Cu2O(100) with 5.6 bridging OH per nm² (a model of copper's native oxide), carrying the product of O-H* + Ru(EtCp)(NC4H4) → O-Ru(EtCp)* + pyrrole, H2 adsorbed, 1.43 nm² cell, gas at 10 Pa | transition-state theory on optB88-vdW//r2SCAN+rVV10 (remark: not checked against measurements; the precursor's own reaction is doubtful) | log10 of the equilibrium fractional coverage by the intact molecule at 250 °C, ignoring reactions -7.6
bare W(110), tetrakis(ethylmethylamido)hafnium adsorbed on a full inhibitor layer of aniline (bound by aniline → C6H6N* + ½ H2; 2.7 per nm²), less one molecule per cell,, 1.48 nm² cell, gas at 10 Pa | transition-state theory on optB88-vdW//r2SCAN+rVV10 (remark: not checked against measurements; with estimated vibrations) | log10 of the equilibrium fractional coverage by the intact molecule at 250 °C, ignoring reactions -4.0
hydroxylated wurtzite ZnO(0001) (5.6 bridging OH/nm²), Mo(CO)6 adsorbed, 1.08 nm² cell, gas at 10 Pa | transition-state theory on rev-vdW-DF2//r2SCAN+rVV10 (remark: not checked against measurements; the polar slab has an unscreened field) | log10 of the equilibrium fractional coverage by the intact molecule at 250 °C, ignoring reactions -10.7
bare Cu(111), tricarbonyl(trimethylenemethane)ruthenium adsorbed on a full inhibitor layer of butyl(dimethylamino)dimethylsilane (bound by SiMe2(nBu)(NMe2) → SiC8H20N* + ½ H2; 1.3 per nm²), less one molecule per cell,, 1.48 nm² cell, gas at 10 Pa | transition-state theory on optB88-vdW//r2SCAN+rVV10 (remark: not checked against measurements; with estimated vibrations) | log10 of the equilibrium fractional coverage by the intact molecule at 250 °C, ignoring reactions -7.6
amorphous Al2O3 with 7.2 OH per nm², MoO2Cl2 adsorbed on a full inhibitor layer of (dimethylamino)dimethyl(3,3,3-trifluoropropyl)silane (bound by SiMe2(C2H4CF3)(NMe2) + H* → SiC5H10F3* + C2H7N; 1.8 per nm²), 1.11 nm² cell, gas at 10 Pa | transition-state theory on r2SCAN+rVV10 (remark: not checked against measurements; one patch of a glass that a learned potential made; the slab has a lower form; with estimated vibrations) | log10 of the equilibrium fractional coverage by the intact molecule at 400 °C, ignoring reactions -10.0
monoclinic HfO2(001) after amination to coverages of 3.8 nm⁻² bridging NH2 and 3.8 nm⁻² bridging OH, MoCl5 adsorbed, 1.06 nm² cell, gas at 10 Pa | transition-state theory on rev-vdW-DF2//r2SCAN+rVV10 (remark: not checked against measurements; the adsorbed molecule has a nearly broken bond; the slab has a lower form) | log10 of the equilibrium fractional coverage by the intact molecule at 250 °C, ignoring reactions -0.8
bare Mo(110), (tert-butylimido)tris(dimethylamido)tantalum adsorbed on a full inhibitor layer of butanethiol (bound by BuSH → C4H9S* + ½ H2; 5.9 per nm²), 1.54 nm² cell, gas at 10 Pa | transition-state theory on rev-vdW-DF2//r2SCAN+rVV10 (remark: not checked against measurements; with estimated vibrations) | log10 of the equilibrium fractional coverage by the intact molecule at 250 °C, ignoring reactions -11.5
bare (100) face of TiN, (cyclopentadienyl)indium adsorbed on a full inhibitor layer of aniline (bound by aniline → C6H6N* + ½ H2; 4.5 per nm²), less one molecule per cell,, 1.78 nm² cell, gas at 10 Pa | transition-state theory on r2SCAN+rVV10 (remark: not checked against measurements; its electronic state is in doubt; with estimated vibrations) | log10 of the equilibrium fractional coverage by the intact molecule at 250 °C, ignoring reactions -7.9
bare ruthenium(0001), bis(cyclopentadienyl)dimethylhafnium adsorbed on a full inhibitor layer of acetic acid (bound by AcOH → C2H3O2* + ½ H2; 7.6 per nm²), 1.57 nm² cell, gas at 10 Pa | transition-state theory on optB88-vdW//r2SCAN+rVV10 (remark: not checked against measurements; with estimated vibrations) | log10 of the equilibrium fractional coverage by the intact molecule at 250 °C, ignoring reactions -8.8
methylated amorphous SiO2 (a model of SiOCH), with 2.8 Si-CH3 and 1.4 OH per nm², carrying the product of O-H* + CoCp2 → O-Co(C5H5)* + CpH, H2 adsorbed, 1.45 nm² cell, gas at 10 Pa | transition-state theory on optB88-vdW//r2SCAN+rVV10 (remark: not checked against measurements; one patch of a glass that a learned potential made; the precursor's own reaction is doubtful; the slab may have a lower form) | log10 of the equilibrium fractional coverage by the intact molecule at 250 °C, ignoring reactions -5.5
a-WO3 surface (4.1 OH nm⁻²) representing the native oxide of tungsten, HfCl4 adsorbed on a full inhibitor layer of trimethoxy(propyl)silane (bound by Si(nPr)(OMe)3 + H* → SiC5H13O2* + CH4O; 2.0 per nm²), 1.46 nm² cell, gas at 10 Pa | transition-state theory on HSE06-D3(BJ)//r2SCAN+rVV10 (remark: not checked against measurements; one patch of a glass that a learned potential made; with estimated vibrations) | log10 of the equilibrium fractional coverage by the intact molecule at 250 °C, ignoring reactions -4.9
clean c-TaN(100), distorted, tetrakis(dimethylamido)hafnium adsorbed on a full inhibitor layer of 3-hexyne (bound by hexyne → C6H9* + ½ H2; 3.2 per nm²), 1.54 nm² cell, gas at 10 Pa | transition-state theory on rev-vdW-DF2//r2SCAN+rVV10 (remark: not checked against measurements; its electronic state is in doubt; the ideal slab's distortion is peculiar to this cell; with estimated vibrations) | log10 of the equilibrium fractional coverage by the intact molecule at 250 °C, ignoring reactions -9.4
β-Si3N4(0001) with 6.0 Si-H and 6.0 NH per nm², tricarbonyl(2,3-dimethylbutadiene)ruthenium adsorbed, 1.50 nm² cell, gas at 10 Pa | transition-state theory on optB88-vdW//r2SCAN+rVV10 (remark: not checked against measurements) | log10 of the equilibrium fractional coverage by the intact molecule at 250 °C, ignoring reactions -7.6
wurtzite CoO(0001) with 5.7 bridging OH per nm² (a model of native cobalt oxide), tricarbonyl(trimethylenemethane)ruthenium adsorbed on a full inhibitor layer of 3-hexyne (bound by hexyne + H* → C6H11*; 2.8 per nm²), 1.40 nm² cell, gas at 10 Pa | transition-state theory on r2SCAN+rVV10 (remark: not checked against measurements; with estimated vibrations) | log10 of the equilibrium fractional coverage by the intact molecule at 250 °C, ignoring reactions -10.6
hydroxylated monoclinic ZrO2(-111), with 4.5 bridging OH per nm², tetrakis(dimethylamido)zirconium adsorbed on a full inhibitor layer of acetylacetone (enol) (bound by Hacac + OH* → C5H7O2* + H2O; 3.0 per nm²), 1.33 nm² cell, gas at 10 Pa | transition-state theory on optB88-vdW//r2SCAN+rVV10 (remark: not checked against measurements; with estimated vibrations) | log10 of the equilibrium fractional coverage by the intact molecule at 250 °C, ignoring reactions -7.7
Si(100)-(2×1), with one H on each dimer atom, bis(acetylacetonato)dioxomolybdenum adsorbed, 2.36 nm² cell, gas at 10 Pa | transition-state theory on optB88-vdW//r2SCAN+rVV10 (remark: not checked against measurements) | log10 of the equilibrium fractional coverage by the intact molecule at 250 °C, ignoring reactions -5.0